Q: What does DFT-PBEsol give for Ca4SbAsSe [P3m1] (remark: doubtful: the cell and its end members may not have kept one structure)?
A: The Ca4Sb2Se–Ca4As2Se mixing energy (P-6m2 endmembers as reference) is 0.734 meV atom⁻¹.